We ran PBEsol on NaLiV2S4 in P-3m1 (remark: without LO-TO splitting) and found that its maximum zone-center phonon frequency (no LO-TO splitting) is 461 1/cm.
We ran r2SCAN+rVV10 on HfZrCoNi in No. 38 (+2% (001) biaxial strain, out-of-plane dimension fixed) and found that its N(E) within ~0.2 eV of E<sub>F</sub> is 0.818 states/eV per atom, its mean Fermi velocity ⟨v<sub>F</sub>⟩ is 2.951 10⁵ m/s, its E(ε) − E(0) is 12.59 meV/atom and its average in-plane stress (σ<sub>xx</sub> + σ<sub>yy</sub>)/2 (tensile > 0) is 6.031 GPa.
When unstrained Cu2CdSiTe4 (stannite, I-42m) is measured, a = 6.11, c = 11.811 Å (300 K) and the density is 5.86 g/cm³ (300 K, X-ray). When stannite Cu2CdSiTe4 in I-42m (-2% uniaxial strain along [100]) is calculated with HSE06, the c is 11.99 Å, the theoretical density is 5.742 g/cm^3, the average nearest-neighbour interatomic distance is 2.588 Å, the shortest bond length from Cu to its first coordination sphere is 2.591 Å, the longest Cu bond length in the first coordination shell is 2.593 Å and the average transverse strain is 0.757 %.
When TaNbRu in No. 42 is calculated with r2SCAN, the N(E) within ~0.4 eV of E<sub>F</sub> is 0.824 states/eV per atom, the max. Γ phonon freq. (computed cell) is 247.0 1/cm and the Ta<sub>2</sub>Ru–Nb<sub>2</sub>Ru mixing energy (I4/mmm endmembers as reference) is -1.607 meV/atom.
We ran HISS on Y<sub>2</sub>AgAuS<sub>4</sub> in No. 6 and found that its orientationally averaged effective hole mass (harmonic average) is 0.524 m₀ and its max. Γ phonon freq. (computed cell) is 342.1 1/cm.
We ran r2SCAN on MgSnN<sub>2</sub> in No. 8 (remark: doubtful) and found that its orientationally averaged effective hole mass (harmonic average) is 1.464 m₀.
When La<sub>5</sub>Ga in No. 65 is calculated with LDA (VWN), the N(E) within ~0.2 eV of E<sub>F</sub> is 1.334 states/eV per atom.
We ran optB88-vdW on ZrPt2S2Te4 in P3m1 (at 1 GPa) and found that its N(E) within ~0.2 eV of E<sub>F</sub> is 0.482 states/eV per atom.
When In<sub>5</sub>Ga<sub>2</sub>P<sub>3</sub>As<sub>4</sub> in No. 160 is calculated with PET-OMAD-S (machine-learned potential), the V/N is 25.5 Å3/atom.
We ran PBEsol on ordered Ga<sub>0.25</sub>Al<sub>0.75</sub>N in No. 12 (external pressure of 4 GPa) (remark: without LO-TO splitting) and found that its maximum zone-center phonon frequency (no LO-TO splitting) is 731 1/cm.
We ran r2SCAN on Zr<sub>2</sub>Mo<sub>2</sub>CN<sub>3</sub> in No. 65 and found that its theoretical density is 7.846 g/cm^3, its average nearest-neighbour interatomic distance is 2.153 Å, its cell length a is 6.390 Å, its b lattice parameter is 8.891 Å, its c is 3.192 Å and its ⟨d⟩ from the Mo site to its 6 NNs is 2.252 Å.
When ZrMo<sub>3</sub>N<sub>2</sub> in No. 38 is calculated with HSE06, the formation energy per atom is -0.50 eV per atom.
We ran r2SCAN on NiAuCu<sub>2</sub> in No. 160 and found that its formation energy per atom is 0.14 eV per atom.
We ran HISS on Cu<sub>2</sub>ZnSnS<sub>4</sub> in No. 82 (under biaxial strain of +1.2% in the (001) plane) and found that its computed band gap is 2.05 eV.
We ran r2SCAN+rVV10 on ordered NbAs<sub>0.5</sub>P<sub>0.5</sub> in No. 8 and found that its computed band gap is 0.00 eV.
We ran r2SCAN on cubic TiAl<sub>3</sub> (under biaxial strain of +1% in the (001) plane) and found that its V/N is 15.7 Å3/atom.